Relaxed structures from a DFT study of these cases:
- a 2-atom Ta cluster on α-cristobalite SiO2(101) with 2.4 OSiMe3 and 2.4 OH per nm²
- a single Ta adatom on α-cristobalite SiO2(101) with 2.4 OSiMe3 and 2.4 OH per nm²
- a 3-atom Ta cluster on α-cristobalite SiO2(101) with 2.4 OSiMe3 and 2.4 OH per nm²
- a 4-atom Ta cluster on α-cristobalite SiO2(101) with 2.4 OSiMe3 and 2.4 OH per nm²
- a 5-atom Ta cluster on α-cristobalite SiO2(101) with 2.4 OSiMe3 and 2.4 OH per nm²
- a 6-atom Ta cluster on α-cristobalite SiO2(101) with 2.4 OSiMe3 and 2.4 OH per nm²

They can include metastable forms and reference structures, such as a clean host or a free molecule. Learned potentials proposed many of the starting structures, and made any amorphous part.

A slab (C12H48O64Si36Ta, net moment 3 μB), relaxed in r2SCAN+rVV10 with the first 40 atoms held:
161
Lattice="12.8567 0 0 -2.0524 12.6918 0 0 0 30.6" pbc="T T F"
H 7.08 2.814 2
H 3.353 5.987 2
H -0.375 9.16 2
H 8.755 12.333 2
H 1.73 0.184 2.474
H 10.859 3.357 2.474
H 7.132 6.53 2.474
H 3.405 9.703 2.474
O 5.86 1.102 3.332
O 2.133 4.275 3.332
O 11.262 7.448 3.332
O 7.535 10.621 3.332
Si 6.589 2.542 3.355
Si 2.862 5.715 3.355
Si -0.866 8.888 3.355
Si 8.264 12.061 3.355
Si 2.254 0.294 3.843
O 9.266 0.518 3.774
Si 11.383 3.467 3.843
O 5.539 3.691 3.774
Si 7.656 6.64 3.843
O 1.812 6.864 3.774
Si 3.929 9.813 3.843
O 10.942 10.037 3.774
O 0 2.816 3.898
O 9.129 5.989 3.898
O 5.402 9.162 3.898
O 1.675 12.335 3.898
Si 5.232 0.017 4.345
O 2.383 1.84 4.29
Si 1.505 3.19 4.345
O 11.512 5.013 4.29
Si 10.634 6.363 4.345
O 7.785 8.186 4.29
Si 6.907 9.536 4.345
O 4.058 11.358 4.29
O 7.806 2.577 4.414
O 4.078 5.75 4.414
O 0.351 8.923 4.414
O 9.48 12.096 4.414
Si 9.105 1.716 4.841
Si 5.376 4.892 4.849
Si 1.647 8.071 4.835
O 10.403 2.68 4.871
O 6.684 5.843 4.869
O 2.959 9.015 4.867
Si 10.777 11.234 4.852
O -0.775 12.19 4.866
O 5.288 0.646 5.835
O 10.683 7 5.829
O 6.973 10.163 5.833
O 1.484 3.809 5.853
O 8.915 1.078 6.309
O 5.176 4.31 6.343
O 1.405 7.497 6.317
O 10.579 10.614 6.33
O 2.035 11.475 7.207
Si 4.791 0.236 7.316
O 0.359 1.982 7.338
O 9.521 5.188 7.305
Si 10.225 6.651 7.332
O 5.865 8.28 7.259
Si 6.495 9.768 7.321
Si 1.05 3.437 7.374
O 3.614 6.964 7.633
O 11.067 0.551 7.818
Si 9.578 1.155 7.78
O 3.704 1.306 7.841
O 7.321 3.809 7.817
Si 5.806 4.379 7.829
Si 2.128 7.577 7.754
O 9.135 7.721 7.843
O -0.129 10.06 7.798
Si -1.612 10.706 7.804
O 5.369 10.814 7.812
O -0.009 4.498 7.995
O 9.669 2.714 8.231
Si 8.842 4.082 8.244
O 2.348 3.483 8.336
O 11.481 6.685 8.337
Si 5.069 7.288 8.26
O 2.24 9.093 8.321
Si 1.367 10.456 8.278
O -1.457 12.24 8.273
O 6.027 0.248 8.355
Si 12.562 0.9 8.358
O 5.882 5.896 8.393
O 7.719 9.852 8.368
O 8.629 0.323 8.776
Si 3.576 2.566 8.848
O 4.928 3.462 8.815
O 1.255 6.694 8.769
O 10.308 9.888 8.837
Si 5.259 12.073 8.824
Si -0.111 5.839 8.897
Si 8.979 8.969 8.869
O 8.94 4.586 9.833
O 4.957 7.906 9.752
O 1.417 11.096 9.771
O 12.622 1.382 9.889
H 4.614 8.798 9.87
H 0.994 11.95 9.913
H 8.579 5.449 10.077
O 3.334 2.017 10.337
H 11.931 1.987 10.272
O 8.72 8.387 10.337
H 0.12 8.713 10.305
O 5.1 11.518 10.324
O -0.312 5.595 10.483
H 7.471 1.846 10.87
H 11.348 8.401 10.889
H 5.747 1.472 10.989
H 2.514 6.853 11.059
C -0.455 8.372 11.167
Ta 10.088 3.42 11.405
H 1.004 3.8 11.366
H 4.12 4.852 11.369
C 6.706 1.372 11.5
H 6.248 9.673 11.552
Si 0.107 6.682 11.703
Si 5.116 12.288 11.808
H 7.571 12.53 11.775
Si 3.143 2.622 11.881
H 5.358 3.726 11.918
H 5.864 8.002 11.95
Si 8.301 8.343 11.941
C 1.946 6.72 11.981
H -0.292 9.105 11.962
H 0.739 2.235 12.118
C 1.377 3.121 12.134
C 4.329 4.05 12.081
H 7.635 5.966 12.059
H 9.403 6.106 12.132
C 6.529 8.832 12.187
H 6.666 1.936 12.434
H 9.513 10.444 12.425
H 2.912 11.336 12.359
H 2.302 5.816 12.475
C 8.462 6.562 12.46
C 6.829 12.278 12.539
H 2.18 7.565 12.636
H 2.936 0.353 12.811
C 3.893 11.344 12.841
C 9.439 9.461 12.899
H 4.223 10.307 12.938
H 10.447 9.054 12.98
H 7.11 11.332 12.999
H 4.556 0.977 13.13
C 3.504 1.247 13.08
H 1.26 3.605 13.107
H 4.264 4.476 13.085
H 6.363 9.12 13.228
H 8.946 0.366 13.304
C -0.697 6.155 13.295
H 11.084 6.318 13.322
H -0.519 5.097 13.495
H 8.421 6.451 13.546
H 3.78 11.755 13.846
H 9.056 9.61 13.911
H 3.185 1.544 14.082
H -0.254 6.73 14.115

A slab (C12H48O64Si36Ta, net moment 3 μB), relaxed in r2SCAN+rVV10 with the first 40 atoms held:
161
Lattice="12.8567 0 0 -2.0524 12.6918 0 0 0 30.6" pbc="T T F"
H 7.08 2.814 2
H 3.353 5.987 2
H -0.375 9.16 2
H 8.755 12.333 2
H 1.73 0.184 2.474
H 10.859 3.357 2.474
H 7.132 6.53 2.474
H 3.405 9.703 2.474
O 5.86 1.102 3.332
O 2.133 4.275 3.332
O 11.262 7.448 3.332
O 7.535 10.621 3.332
Si 6.589 2.542 3.355
Si 2.862 5.715 3.355
Si -0.866 8.888 3.355
Si 8.264 12.061 3.355
Si 2.254 0.294 3.843
O 9.266 0.518 3.774
Si 11.383 3.467 3.843
O 5.539 3.691 3.774
Si 7.656 6.64 3.843
O 1.812 6.864 3.774
Si 3.929 9.813 3.843
O 10.942 10.037 3.774
O 0 2.816 3.898
O 9.129 5.989 3.898
O 5.402 9.162 3.898
O 1.675 12.335 3.898
Si 5.232 0.017 4.345
O 2.383 1.84 4.29
Si 1.505 3.19 4.345
O 11.512 5.013 4.29
Si 10.634 6.363 4.345
O 7.785 8.186 4.29
Si 6.907 9.536 4.345
O 4.058 11.358 4.29
O 7.806 2.577 4.414
O 4.078 5.75 4.414
O 0.351 8.923 4.414
O 9.48 12.096 4.414
Si 9.104 1.722 4.836
Si 5.377 4.892 4.848
Si 1.649 8.068 4.839
Si 10.779 11.232 4.848
O 10.412 2.671 4.868
O 6.682 5.846 4.866
O 2.956 9.018 4.866
O -0.78 12.199 4.87
O 5.256 0.637 5.837
O 1.51 3.81 5.848
O 10.672 7.01 5.826
O 6.947 10.17 5.837
O 8.901 1.122 6.316
O 5.192 4.298 6.337
O 1.436 7.464 6.315
O 10.605 10.595 6.323
Si 4.816 0.247 7.345
O 9.631 5.11 7.268
Si 10.252 6.602 7.33
O 5.854 8.277 7.252
Si 6.5 9.756 7.334
O 2.075 11.48 7.305
O 0.468 1.984 7.398
Si 1.135 3.463 7.38
O 11.101 0.596 7.706
O 7.398 3.786 7.729
O 3.649 6.908 7.653
Si 2.171 7.55 7.749
Si 9.594 1.188 7.767
Si 5.891 4.36 7.795
O -0.09 10.052 7.82
Si -1.591 10.633 7.799
O 3.743 1.321 7.89
O 9.133 7.621 7.893
O 5.397 10.789 7.904
O 0.043 4.484 7.991
O 6.113 0.299 8.306
Si 12.582 0.862 8.259
O 9.715 2.7 8.323
O 2.436 3.53 8.324
Si 8.888 4.09 8.282
O 5.968 5.881 8.35
O 11.541 6.691 8.293
Si 5.111 7.248 8.256
O 2.307 9.072 8.272
O 7.758 9.804 8.341
Si 1.408 10.422 8.34
O -1.497 12.184 8.286
O 8.721 0.285 8.762
O 5.023 3.461 8.808
O 1.291 6.694 8.786
O 10.336 9.793 8.809
Si 5.302 12.107 8.842
Si 3.653 2.603 8.869
Si -0.075 5.838 8.88
Si 8.985 8.9 8.881
O 8.912 4.65 9.8
O 5.036 7.838 9.765
O 12.557 1.286 9.875
H 4.626 8.699 9.903
O 1.463 10.969 9.853
H 8.405 5.436 10.024
H 12.244 2.156 10.152
H 0.687 11.376 10.294
O 3.38 2.146 10.38
O -0.301 5.509 10.438
O 8.716 8.395 10.372
H -0.063 8.618 10.434
O 5.11 11.698 10.381
H 7.592 2.119 10.65
H 5.89 1.742 10.931
H 11.123 8.271 10.879
H 3.958 5.113 11.156
C -0.706 8.239 11.233
H 6.357 9.9 11.333
H 9.767 0.34 11.397
C 6.889 1.68 11.364
H 0.965 3.773 11.406
H 6.915 6.074 11.368
H 2.259 6.991 11.417
Ta -1.751 12.386 11.362
H 5.318 4.114 11.667
Si -0.145 6.544 11.75
Si 5.322 12.617 11.763
Si 3.233 2.837 11.887
C 4.283 4.378 11.897
Si 8.077 8.188 11.889
H 8.511 5.707 12.078
C 7.658 6.386 12.111
H 5.641 8.494 12.117
H -0.615 8.943 12.065
C 6.507 9.159 12.117
C 1.43 3.178 12.194
C 7.125 12.65 12.236
H 0.888 2.226 12.284
H 6.914 2.306 12.26
C 1.634 6.713 12.269
H 7.54 11.682 12.516
H 2.052 5.815 12.719
H 3.206 11.788 12.689
H 10.631 5.715 12.799
H 4.272 4.867 12.874
H 9.624 9.792 12.949
H 3.288 0.672 13.042
H 1.708 7.522 13.003
C 4.238 11.823 13.045
H 9.333 0.642 13.076
H 1.296 3.707 13.14
C 11.678 5.787 13.098
H 7.18 6.256 13.086
C 9.322 8.757 13.147
H 6.532 9.682 13.074
H 4.863 1.468 13.185
C 3.788 1.634 13.184
H 10.22 8.142 13.169
H 4.559 10.797 13.231
H 12.027 4.777 13.321
H 11.727 6.37 14.021
H 4.252 12.361 13.995
H 8.869 8.726 14.142
H 3.504 2.01 14.17

A slab (C12H48O64Si36Ta, net moment 3 μB), relaxed in r2SCAN+rVV10 with the first 40 atoms held:
161
Lattice="12.8567 0 0 -2.0524 12.6918 0 0 0 30.6" pbc="T T F"
H 7.08 2.814 2
H 3.353 5.987 2
H -0.375 9.16 2
H 8.755 12.333 2
H 1.73 0.184 2.474
H 10.859 3.357 2.474
H 7.132 6.53 2.474
H 3.405 9.703 2.474
O 5.86 1.102 3.332
O 2.133 4.275 3.332
O 11.262 7.448 3.332
O 7.535 10.621 3.332
Si 6.589 2.542 3.355
Si 2.862 5.715 3.355
Si -0.866 8.888 3.355
Si 8.264 12.061 3.355
Si 2.254 0.294 3.843
O 9.266 0.518 3.774
Si 11.383 3.467 3.843
O 5.539 3.691 3.774
Si 7.656 6.64 3.843
O 1.812 6.864 3.774
Si 3.929 9.813 3.843
O 10.942 10.037 3.774
O 0 2.816 3.898
O 9.129 5.989 3.898
O 5.402 9.162 3.898
O 1.675 12.335 3.898
Si 5.232 0.017 4.345
O 2.383 1.84 4.29
Si 1.505 3.19 4.345
O 11.512 5.013 4.29
Si 10.634 6.363 4.345
O 7.785 8.186 4.29
Si 6.907 9.536 4.345
O 4.058 11.358 4.29
O 7.806 2.577 4.414
O 4.078 5.75 4.414
O 0.351 8.923 4.414
O 9.48 12.096 4.414
Si 9.105 1.722 4.833
O 10.408 2.675 4.869
Si 5.385 4.896 4.85
O 6.683 5.855 4.865
Si 1.639 8.06 4.861
O 2.954 9.008 4.866
Si 10.779 11.235 4.854
O -0.774 12.191 4.866
O 5.251 0.632 5.842
O 1.578 3.812 5.83
O 10.607 7.067 5.785
O 6.936 10.143 5.848
O 8.878 1.132 6.315
O 1.365 7.497 6.348
O 10.574 10.662 6.35
O 5.292 4.314 6.359
Si 4.756 0.252 7.332
O 0.358 2.014 7.288
Si 1.038 3.488 7.316
O 9.568 5.229 7.309
Si 10.201 6.735 7.299
O 5.668 8.347 7.27
Si 6.402 9.786 7.33
O 2.033 11.471 7.29
O -0.047 4.588 7.735
O 3.477 6.924 7.748
O 11.042 0.596 7.757
Si 9.562 1.216 7.77
O 9.063 7.751 7.821
Si -1.675 10.755 7.849
O 5.338 10.902 7.819
O 3.665 1.33 7.85
Si 5.824 4.45 7.88
Si 1.971 7.514 7.851
O -0.185 10.143 7.88
O 7.361 3.951 8.093
O 11.514 6.867 8.194
Si 12.521 0.974 8.311
O 9.692 2.76 8.262
Si 8.934 4.169 8.32
Si 4.936 7.328 8.298
O 6.006 0.335 8.355
O 2.281 3.505 8.358
O 5.815 5.975 8.409
O 2.11 9.046 8.405
O 7.607 9.821 8.404
Si 1.328 10.462 8.355
O -1.554 12.287 8.36
O 8.618 0.4 8.783
Si 3.544 2.613 8.831
O 4.894 3.507 8.791
O 10.21 9.926 8.839
Si 5.237 12.162 8.824
Si -0.32 5.751 8.891
O 1.108 6.619 8.874
Si 8.903 8.974 8.871
O 12.478 1.56 9.824
O 4.87 7.956 9.791
O 1.429 11.116 9.84
O 9.243 4.753 9.879
H 4.377 8.773 9.914
H 12.333 2.507 9.96
H 1.107 12.017 9.954
O 3.339 2.104 10.348
O 8.685 8.389 10.349
O 5.074 11.675 10.349
H 8.471 4.892 10.444
H 0.188 8.54 10.419
H 7.612 2.068 10.75
H 5.891 1.731 10.95
Ta 11.215 5.139 10.963
H 4.052 5.098 11.143
H -1.402 8.761 11.129
H 1.109 4.082 11.19
C 6.869 1.628 11.423
H 2.09 6.603 11.357
C -0.335 8.749 11.355
H 9.745 0.109 11.497
H 6.217 9.777 11.459
H 5.349 4.018 11.66
H -0.045 9.754 11.668
Si 3.165 2.871 11.819
H 7.397 5.966 11.78
Si 5.256 12.537 11.765
C 4.326 4.332 11.873
Si 8.169 8.31 11.914
H 0.734 2.537 11.975
C 1.397 3.404 12.002
H 5.705 8.186 11.998
C 6.449 8.967 12.151
H 6.868 2.211 12.348
H 9.113 6.02 12.326
C 7.035 12.498 12.316
O -0.832 6.119 12.361
C 8.128 6.501 12.398
C 1.927 7.002 12.361
H 2.553 7.893 12.465
Si 0.138 7.454 12.607
H 9.498 10.276 12.596
H 3.085 11.728 12.6
H 7.355 11.516 12.663
H 1.229 3.934 12.942
H 4.311 4.801 12.86
H 2.99 0.719 13.017
H 10.335 8.791 13.026
C 9.356 9.263 12.981
C 4.107 11.733 12.985
H 9.24 0.512 13.137
H 4.63 1.36 13.142
C 3.575 1.633 13.143
H 2.273 6.265 13.087
H 6.351 9.347 13.171
H 4.403 10.695 13.15
H 7.799 6.389 13.434
H 8.974 9.344 14.002
H 4.106 12.241 13.952
H 3.336 2.044 14.127
C -0.108 7.993 14.377
H -1.15 8.203 14.62
H 0.471 8.896 14.586
H 0.239 7.212 15.059

A slab (C12H48O64Si36Ta, net moment 3 μB), relaxed in r2SCAN+rVV10 with the first 40 atoms held:
161
Lattice="12.8567 0 0 -2.0524 12.6918 0 0 0 30.6" pbc="T T F"
H 7.08 2.814 2
H 3.353 5.987 2
H -0.375 9.16 2
H 8.755 12.333 2
H 1.73 0.184 2.474
H 10.859 3.357 2.474
H 7.132 6.53 2.474
H 3.405 9.703 2.474
O 5.86 1.102 3.332
O 2.133 4.275 3.332
O 11.262 7.448 3.332
O 7.535 10.621 3.332
Si 6.589 2.542 3.355
Si 2.862 5.715 3.355
Si -0.866 8.888 3.355
Si 8.264 12.061 3.355
Si 2.254 0.294 3.843
O 9.266 0.518 3.774
Si 11.383 3.467 3.843
O 5.539 3.691 3.774
Si 7.656 6.64 3.843
O 1.812 6.864 3.774
Si 3.929 9.813 3.843
O 10.942 10.037 3.774
O 0 2.816 3.898
O 9.129 5.989 3.898
O 5.402 9.162 3.898
O 1.675 12.335 3.898
Si 5.232 0.017 4.345
O 2.383 1.84 4.29
Si 1.505 3.19 4.345
O 11.512 5.013 4.29
Si 10.634 6.363 4.345
O 7.785 8.186 4.29
Si 6.907 9.536 4.345
O 4.058 11.358 4.29
O 7.806 2.577 4.414
O 4.078 5.75 4.414
O 0.351 8.923 4.414
O 9.48 12.096 4.414
Si 9.104 1.723 4.836
Si 5.377 4.893 4.847
Si 1.649 8.068 4.837
Si 10.779 11.232 4.848
O 10.412 2.671 4.867
O 6.682 5.846 4.865
O 2.955 9.017 4.865
O -0.78 12.198 4.869
O 5.256 0.632 5.839
O 1.507 3.808 5.849
O 10.671 7.008 5.826
O 6.949 10.168 5.837
O 8.903 1.124 6.317
O 5.188 4.298 6.333
O 1.434 7.464 6.312
O 10.605 10.598 6.324
O 5.852 8.27 7.243
Si 4.813 0.236 7.345
O 9.627 5.102 7.259
Si 10.25 6.593 7.328
Si 6.498 9.748 7.33
O 2.072 11.47 7.299
O 0.467 1.975 7.383
Si 1.132 3.455 7.379
O 3.647 6.907 7.646
O 11.095 0.599 7.712
O 7.394 3.786 7.717
Si 2.169 7.546 7.746
Si 9.588 1.188 7.772
Si 5.886 4.357 7.791
O -0.092 10.052 7.82
Si -1.595 10.629 7.801
O 3.742 1.312 7.891
O 9.132 7.61 7.892
O 5.394 10.781 7.897
O 0.038 4.47 7.998
O 6.108 0.285 8.308
Si 12.58 0.862 8.256
O 9.701 2.699 8.332
O 2.433 3.517 8.323
Si 8.879 4.091 8.278
O 5.963 5.878 8.348
O 11.539 6.676 8.29
Si 5.108 7.245 8.251
O 2.298 9.066 8.273
O 7.754 9.791 8.34
Si 1.405 10.42 8.342
O -1.508 12.179 8.294
O 8.714 0.277 8.758
O 5.021 3.455 8.801
O 1.29 6.681 8.776
O 10.331 9.784 8.805
Si 5.298 12.094 8.841
Si 3.653 2.595 8.868
Si -0.076 5.827 8.881
Si 8.982 8.89 8.881
O 8.894 4.664 9.792
O 5.032 7.84 9.757
O 12.567 1.3 9.868
H 4.631 8.705 9.893
O 1.467 10.972 9.852
H 8.412 5.471 9.993
H 12.261 2.174 10.143
H 0.692 11.384 10.293
O 3.388 2.142 10.381
O -0.296 5.511 10.442
O 8.711 8.38 10.369
H -0.062 8.614 10.387
O 5.113 11.676 10.378
H 7.632 2.096 10.675
H 5.921 1.729 10.922
H 11.136 8.275 10.879
H 3.997 5.103 11.151
C -0.684 8.249 11.209
H 9.785 0.224 11.395
C 6.913 1.656 11.372
H 0.989 3.791 11.414
H 2.285 7.008 11.363
H 6.35 9.873 11.373
Ta -1.73 12.406 11.353
H 6.973 6.037 11.482
H 5.347 4.093 11.666
Si -0.114 6.562 11.739
Si 5.326 12.586 11.766
Si 3.252 2.835 11.888
C 4.315 4.367 11.894
Si 8.106 8.189 11.903
H -0.574 8.968 12.025
H 8.617 5.724 12.086
H 5.659 8.42 12.089
C 6.505 9.107 12.132
C 1.452 3.19 12.198
C 7.751 6.38 12.171
C 1.674 6.73 12.225
C 7.127 12.594 12.249
H 0.904 2.24 12.285
H 6.926 2.274 12.273
H 7.511 11.63 12.579
H 2.099 5.831 12.666
H 3.195 11.772 12.677
H 4.308 4.86 12.87
H 10.679 5.766 12.852
H 9.634 9.862 12.887
H 1.761 7.537 12.959
C 4.226 11.794 13.036
H 9.35 0.622 13.055
H 3.285 0.676 13.054
H 1.322 3.714 13.148
C 11.735 5.833 13.121
C 9.353 8.829 13.125
H 6.497 9.595 13.109
H 4.874 1.446 13.174
C 3.802 1.63 13.185
H 7.343 6.25 13.178
H 10.264 8.233 13.157
H 4.536 10.764 13.213
H -0.777 4.824 13.355
H 11.813 6.433 14.031
H 4.243 12.323 13.991
H 8.913 8.826 14.126
H 3.536 2.015 14.173

A slab (C12H48O64Si36Ta, net moment 1 μB), relaxed in r2SCAN+rVV10 with the first 40 atoms held:
161
Lattice="12.8567 0 0 -2.0524 12.6918 0 0 0 30.6" pbc="T T F"
H 7.08 2.814 2
H 3.353 5.987 2
H -0.375 9.16 2
H 8.755 12.333 2
H 1.73 0.184 2.474
H 10.859 3.357 2.474
H 7.132 6.53 2.474
H 3.405 9.703 2.474
O 5.86 1.102 3.332
O 2.133 4.275 3.332
O 11.262 7.448 3.332
O 7.535 10.621 3.332
Si 6.589 2.542 3.355
Si 2.862 5.715 3.355
Si -0.866 8.888 3.355
Si 8.264 12.061 3.355
Si 2.254 0.294 3.843
O 9.266 0.518 3.774
Si 11.383 3.467 3.843
O 5.539 3.691 3.774
Si 7.656 6.64 3.843
O 1.812 6.864 3.774
Si 3.929 9.813 3.843
O 10.942 10.037 3.774
O 0 2.816 3.898
O 9.129 5.989 3.898
O 5.402 9.162 3.898
O 1.675 12.335 3.898
Si 5.232 0.017 4.345
O 2.383 1.84 4.29
Si 1.505 3.19 4.345
O 11.512 5.013 4.29
Si 10.634 6.363 4.345
O 7.785 8.186 4.29
Si 6.907 9.536 4.345
O 4.058 11.358 4.29
O 7.806 2.577 4.414
O 4.078 5.75 4.414
O 0.351 8.923 4.414
O 9.48 12.096 4.414
Si 9.105 1.725 4.832
Si 1.647 8.068 4.84
O 10.412 2.672 4.866
Si 5.376 4.891 4.85
O 6.681 5.844 4.866
O 2.957 9.014 4.866
Si 10.778 11.235 4.854
O -0.774 12.19 4.865
O 5.29 0.63 5.836
O 1.542 3.803 5.846
O 10.68 6.99 5.833
O 6.926 10.146 5.854
O 8.879 1.133 6.307
O 5.178 4.298 6.339
O 1.406 7.486 6.321
O 10.584 10.642 6.345
O 9.562 5.084 7.225
O 2.09 11.421 7.237
Si 4.816 0.198 7.314
O 0.462 1.896 7.269
Si 1.106 3.376 7.343
Si 10.229 6.556 7.32
O 5.836 8.242 7.267
Si 6.487 9.719 7.352
O 11.077 0.585 7.675
O 3.598 6.92 7.655
Si 9.586 1.185 7.751
O 3.713 1.253 7.832
O 7.343 3.769 7.778
Si 5.833 4.334 7.817
Si 2.107 7.525 7.771
O -0.125 10.098 7.805
Si -1.63 10.681 7.832
O -0.002 4.4 7.922
O 9.127 7.594 7.876
O 5.385 10.741 7.959
O 6.068 0.238 8.33
Si 12.544 0.899 8.285
O 9.674 2.693 8.333
Si 8.849 4.081 8.279
O 11.495 6.59 8.317
Si 5.06 7.233 8.268
Si 1.378 10.427 8.306
O 2.367 3.427 8.35
O 5.885 5.85 8.394
O 2.2 9.032 8.36
O 7.743 9.753 8.365
O -1.56 12.198 8.396
O 8.692 0.276 8.723
Si 3.606 2.511 8.843
O 4.952 3.409 8.8
O 1.241 6.608 8.767
O 10.326 9.772 8.815
Si -0.107 5.721 8.853
Si 8.993 8.861 8.876
Si 5.292 12.091 8.854
O 12.469 1.52 9.78
O 8.902 4.692 9.782
O 4.965 7.847 9.767
O 1.435 11.054 9.801
H 12.132 2.413 9.897
H 4.579 8.723 9.862
H 1.127 11.955 9.939
H 8.41 5.498 9.963
O 3.372 1.927 10.319
O -0.305 5.301 10.391
O 8.763 8.321 10.368
O 5.148 11.764 10.423
H -0.012 8.388 10.62
H 7.729 2.249 10.748
H 9.987 0.542 10.918
H 11.135 8.064 10.913
H 6.665 10.03 11.048
H 6.072 1.732 11.067
H 6.625 6.195 11.167
C -0.725 7.978 11.342
C 7.089 1.723 11.463
H 0.947 3.42 11.546
H 3.84 4.752 11.461
H 2.18 6.634 11.701
Si 5.66 12.677 11.724
C 9.581 0.085 11.823
Si -0.254 6.233 11.78
Si 7.998 8.157 11.832
Si 3.178 2.407 11.903
H 5.234 3.782 11.926
H 5.664 8.846 11.895
C 6.616 9.396 11.94
C 7.3 6.438 11.992
H 8.056 11.824 11.953
H 0.815 1.744 12.074
C 4.178 3.962 12.137
H 8.065 5.663 12.077
C 1.368 2.673 12.221
H -0.684 8.619 12.227
H 7.101 2.295 12.394
H 10.427 5.343 12.541
C 1.476 6.286 12.461
H 3.241 0.085 12.729
H 9.867 0.72 12.666
H 1.823 5.323 12.83
H 4.845 0.816 12.851
H 6.7 6.4 12.906
C 3.778 1.007 12.969
C 11.437 5.385 12.955
H 11.766 4.355 13.115
H 9.78 9.395 13.064
H 1.202 3.009 13.249
H 4.098 4.349 13.156
H 9.998 7.648 13.21
C 9.255 8.445 13.179
H 4.036 11.415 13.152
H 1.516 6.996 13.292
C 5.058 11.798 13.251
Ta 6.55 10.406 13.775
H 11.393 5.876 13.929
H 3.596 1.225 14.025
H 5.103 12.494 14.108
H 8.761 8.452 14.159
H 8.031 11.198 14.364
H 5.87 9.301 14.981

A slab (C12H48O64Si36Ta, net moment 3 μB), relaxed in PBEsol with the first 40 atoms held:
161
Lattice="12.8567 0 0 -2.0524 12.6918 0 0 0 30.6" pbc="T T F"
H 7.08 2.814 2
H 3.353 5.987 2
H -0.375 9.16 2
H 8.755 12.333 2
H 1.73 0.184 2.474
H 10.859 3.357 2.474
H 7.132 6.53 2.474
H 3.405 9.703 2.474
O 5.86 1.102 3.332
O 2.133 4.275 3.332
O 11.262 7.448 3.332
O 7.535 10.621 3.332
Si 6.589 2.542 3.355
Si 2.862 5.715 3.355
Si -0.866 8.888 3.355
Si 8.264 12.061 3.355
Si 2.254 0.294 3.843
O 9.266 0.518 3.774
Si 11.383 3.467 3.843
O 5.539 3.691 3.774
Si 7.656 6.64 3.843
O 1.812 6.864 3.774
Si 3.929 9.813 3.843
O 10.942 10.037 3.774
O 0 2.816 3.898
O 9.129 5.989 3.898
O 5.402 9.162 3.898
O 1.675 12.335 3.898
Si 5.232 0.017 4.345
O 2.383 1.84 4.29
Si 1.505 3.19 4.345
O 11.512 5.013 4.29
Si 10.634 6.363 4.345
O 7.785 8.186 4.29
Si 6.907 9.536 4.345
O 4.058 11.358 4.29
O 7.806 2.577 4.414
O 4.078 5.75 4.414
O 0.351 8.923 4.414
O 9.48 12.096 4.414
Si 1.649 8.066 4.847
Si 9.106 1.722 4.852
O 10.421 2.667 4.882
Si 5.378 4.891 4.86
O 6.688 5.844 4.881
O 2.962 9.014 4.882
Si 10.784 11.237 4.862
O -0.77 12.2 4.885
O 10.687 6.999 5.839
O 5.278 0.622 5.853
O 1.496 3.777 5.873
O 6.963 10.154 5.852
O 8.888 1.137 6.345
O 1.39 7.46 6.32
O 5.166 4.303 6.354
O 10.606 10.671 6.378
O 9.687 5.002 7.213
O 5.84 8.226 7.216
Si 10.269 6.512 7.327
Si 6.508 9.697 7.344
O 2.114 11.428 7.297
Si 4.85 0.202 7.367
O 0.556 1.883 7.446
Si 1.165 3.404 7.416
O 3.622 6.869 7.6
O 11.091 0.64 7.719
O 7.39 3.808 7.701
Si 9.56 1.187 7.816
Si 5.876 4.361 7.816
Si 2.146 7.516 7.751
O -0.084 10.091 7.849
O 3.77 1.274 7.922
O 9.091 7.464 7.909
Si -1.615 10.581 7.868
O 5.406 10.725 7.936
O 0.046 4.38 8.073
Si 5.064 7.237 8.248
Si 12.546 0.875 8.341
O 2.476 3.497 8.349
Si 8.871 4.097 8.294
O 11.541 6.606 8.321
O 2.289 9.029 8.31
O 6.139 0.246 8.351
O 9.635 2.676 8.443
O 5.926 5.874 8.407
O 7.765 9.694 8.367
Si 1.433 10.417 8.381
O -1.647 12.102 8.557
O 8.743 0.216 8.8
O 5.057 3.423 8.845
O 1.294 6.629 8.794
O 10.351 9.608 8.791
Si 3.686 2.557 8.91
Si -0.069 5.766 8.934
Si 8.97 8.751 8.902
Si 5.32 12.036 8.896
O 4.926 7.877 9.736
O 8.873 4.766 9.774
H 4.51 8.754 9.809
H 8.543 5.676 9.869
O 1.516 10.976 9.888
O 12.51 1.298 9.956
H -0.081 2.181 10.288
H 0.668 11.369 10.307
O 3.406 2.099 10.422
O 8.717 8.214 10.392
O 5.143 11.585 10.431
O -0.274 5.482 10.511
H 0.087 8.623 10.493
H 7.683 1.986 10.933
Ta -1.603 12.129 10.919
H 11.251 8.297 10.951
H 5.943 1.62 11.075
C -0.564 8.248 11.3
H 0.978 3.72 11.443
H 4.062 4.99 11.418
H 2.395 6.889 11.392
C 6.919 1.513 11.572
H 6.367 9.754 11.559
H 7.772 12.67 11.688
Si -0.029 6.539 11.81
H 5.371 3.897 11.924
H 7.2 5.835 11.903
H 5.733 8.132 11.907
Si 5.303 12.419 11.886
Si 3.224 2.701 11.973
Si 8.199 8.111 11.987
C 4.33 4.194 12.13
H -0.453 8.951 12.144
H 0.879 2.088 12.231
C 1.409 3.063 12.218
H 8.957 5.706 12.161
C 6.509 8.86 12.184
C 1.775 6.625 12.263
C 8.063 6.298 12.41
H 6.891 2.079 12.518
C 7.071 12.359 12.481
H 2.156 5.686 12.687
H 9.706 9.971 12.661
H 3.121 11.536 12.654
H 7.382 11.365 12.832
H 3.091 0.471 12.998
H 1.911 7.417 13.018
H 4.295 4.623 13.144
H 10.761 5.89 13.056
C 9.425 8.984 13.082
C 4.145 11.554 13.059
H 4.749 1.124 13.165
C 3.682 1.383 13.196
H 1.226 3.541 13.194
C 11.845 5.849 13.234
H 10.351 8.407 13.223
H 6.365 9.148 13.239
H 4.472 10.512 13.2
H 9.246 0.372 13.321
H -0.739 4.798 13.417
H 7.889 6.203 13.495
H 4.12 12.041 14.047
H 8.975 9.152 14.075
H 3.443 1.729 14.216
H -0.797 6.418 14.154
